Calculated properties

When a neutral Ru interstitial in Ba2RuN2 [I4/mmm] (25-atom cell) is calculated with PBEsol (remark: doubtful: the moment doesn't fit the electron count, so bands are partly filled on this k-mesh), the net spin moment of the cell is 1.135 μB and the largest spin moment on one atom is 0.235 μB.